Computed values

clean (110) surface of tungsten, Mo(CO)6 adsorbed on a full inhibitor layer of trimethoxy(propyl)silane (bound by Si(nPr)(OMe)3 → SiC5H13O2* + CH2O* + ½ H2; 2.0 per nm²), less one molecule per cell,, lateral cell area: 1.48 nm²; transition-state theory on optB88-vdW//r2SCAN+rVV10 (remark: not checked against measurements; the reference layer relaxed to a lower form; with estimated vibrations); E_a(molecular desorption, 250 °C) in the Arrhenius rate law: 0.92 eV; log10[k_des,mol (s⁻¹)] at 150 °C: 8.5; log10[k_des,mol (s⁻¹)] at 250 °C: 10.6; log10[k_des,mol (s⁻¹)] at 350 °C: 12.0
a-Si3N4 with 4.3 NH2/nm² and 4.3 NH/nm², bis(cyclopentadienyl)dimethylhafnium adsorbed, lateral cell area: 1.16 nm²; transition-state theory on rev-vdW-DF2//r2SCAN+rVV10 (remark: not checked against measurements; one patch of a glass that a learned potential made; the slab has a lower form); E_a(molecular desorption, 250 °C) in the Arrhenius rate law: 0.62 eV; log10[k_des,mol (s⁻¹)] at 150 °C: 10.3; log10[k_des,mol (s⁻¹)] at 250 °C: 11.7; log10[k_des,mol (s⁻¹)] at 350 °C: 12.7
clean (0001) surface of ruthenium, RuO4 adsorbed on a full inhibitor layer of trimethoxy(propyl)silane (bound by Si(nPr)(OMe)3 → SiC6H15O3* + ½ H2; 1.9 per nm²), less one molecule per cell,, lateral cell area: 1.57 nm²; transition-state theory on rev-vdW-DF2//r2SCAN+rVV10 (remark: not checked against measurements; its electronic state is in doubt; with estimated vibrations); E_a(molecular desorption, 250 °C) in the Arrhenius rate law: 4.18 eV; log10[k_des,mol (s⁻¹)] at 150 °C: -32.1; log10[k_des,mol (s⁻¹)] at 250 °C: -22.6; log10[k_des,mol (s⁻¹)] at 350 °C: -16.1
amorphous SiO2 with 4.1 OH per nm², RuO4 adsorbed on a full inhibitor layer of benzotriazole (bound by benzotriazole + OH* → C6H4N3* + H2O; 2.1 per nm²), 1.45 nm² cell; transition-state theory on HSE06-D3(BJ)//r2SCAN+rVV10 (remark: not checked against measurements; one patch of a glass that a learned potential made; the slab has a lower form; with estimated vibrations); E_a(molecular desorption, 250 °C) in the Arrhenius rate law: 0.58 eV; log10[k_des,mol (s⁻¹)] at 150 °C: 8.5; log10[k_des,mol (s⁻¹)] at 250 °C: 9.8; log10[k_des,mol (s⁻¹)] at 350 °C: 10.7
bare TiN(100) surface, tetraisopropoxohafnium adsorbed, lateral cell area: 1.78 nm²; transition-state theory on r2SCAN+rVV10 (remark: not checked against measurements); E_a(molecular desorption, 250 °C) in the Arrhenius rate law: 4.05 eV; log10 of the pre-exponential for desorption of the adsorbed molecule without reaction, in s⁻¹, at 250 °C: 23.6; log10[k_des,mol (s⁻¹)] at 150 °C: -24.7; log10[k_des,mol (s⁻¹)] at 250 °C: -15.5; log10[k_des,mol (s⁻¹)] at 350 °C: -9.2; log10[k_des,mol (s⁻¹)] at 450 °C: -4.7
amorphous HfO2 surface with an OH density of 6.7 nm⁻², methoxytrimethylsilane adsorbed, lateral cell area: 1.19 nm²; transition-state theory on r2SCAN+rVV10 (remark: not checked against measurements; one patch of a glass that a learned potential made); E_a(molecular desorption, 250 °C) in the Arrhenius rate law: 1.16 eV; log10 of the pre-exponential for desorption of the adsorbed molecule without reaction, in s⁻¹, at 250 °C: 18.8; log10[k_des,mol (s⁻¹)] at 150 °C: 4.9; log10[k_des,mol (s⁻¹)] at 250 °C: 7.6; log10[k_des,mol (s⁻¹)] at 350 °C: 9.4; log10[k_des,mol (s⁻¹)] at 450 °C: 10.6
amorphous Al2O3 with 7.2 OH per nm², bis(ethylbenzene)molybdenum adsorbed, 2.22 nm² cell; transition-state theory on r2SCAN+rVV10 (remark: not checked against measurements; one patch of a glass that a learned potential made; the slab has a lower form); E_a(molecular desorption, 250 °C) in the Arrhenius rate law: 1.02 eV; log10 of the pre-exponential for desorption of the adsorbed molecule without reaction, in s⁻¹, at 250 °C: 18.2; log10[k_des,mol (s⁻¹)] at 150 °C: 6.0; log10[k_des,mol (s⁻¹)] at 250 °C: 8.3; log10[k_des,mol (s⁻¹)] at 350 °C: 9.9; log10[k_des,mol (s⁻¹)] at 450 °C: 11.0
Cu2O(100) with bridging OH at an areal density of 5.6/nm², standing in for copper's native oxide, pyridine adsorbed, lateral cell area: 1.43 nm²; transition-state theory on HSE06-D3(BJ)//r2SCAN+rVV10 (remark: not checked against measurements); E_a(molecular desorption, 250 °C) in the Arrhenius rate law: 0.68 eV; log10[k_des,mol (s⁻¹)] at 150 °C: 8.1; log10[k_des,mol (s⁻¹)] at 250 °C: 9.6; log10[k_des,mol (s⁻¹)] at 350 °C: 10.7; log10[k_des,mol (s⁻¹)] at 450 °C: 11.4
amorphous Ta2O5 with 4.7 OH per nm², dicarbonyl(cyclopentadienyl)(ethyl)ruthenium adsorbed, 1.27 nm² cell; transition-state theory on ωB97M-V//r2SCAN+rVV10 (remark: not checked against measurements; one patch of a glass that a learned potential made; the slab has a lower form); E_a(molecular desorption, 250 °C) in the Arrhenius rate law: 1.09 eV; log10[k_des,mol (s⁻¹)] at 150 °C: 5.4; log10[k_des,mol (s⁻¹)] at 250 °C: 7.9; log10[k_des,mol (s⁻¹)] at 350 °C: 9.5; log10[k_des,mol (s⁻¹)] at 450 °C: 10.7
bare Mo(110), Mo(C6H6)2 adsorbed, 1.12 nm² cell; transition-state theory on rev-vdW-DF2//r2SCAN+rVV10 (remark: this method missed its lab check on desorption; a structure isn't fully relaxed; crowded by its periodic images; the adsorbed molecule has a nearly broken bond); E_a(molecular desorption, 250 °C) in the Arrhenius rate law: 4.16 eV; log10[k_des,mol (s⁻¹)] at 150 °C: -31.6; log10[k_des,mol (s⁻¹)] at 250 °C: -22.1; log10[k_des,mol (s⁻¹)] at 350 °C: -15.7; log10[k_des,mol (s⁻¹)] at 450 °C: -11.1
amorphous TiO2 surface with an OH density of 4.1 nm⁻², ethanol adsorbed, lateral cell area: 1.46 nm²; transition-state theory on ωB97M-V//r2SCAN+rVV10 (remark: not checked against measurements; one patch of a glass that a learned potential made); E_a(molecular desorption, 250 °C) in the Arrhenius rate law: 1.09 eV; log10[k_des,mol (s⁻¹)] at 150 °C: 4.7; log10[k_des,mol (s⁻¹)] at 250 °C: 7.2; log10[k_des,mol (s⁻¹)] at 350 °C: 8.8; log10[k_des,mol (s⁻¹)] at 450 °C: 10.0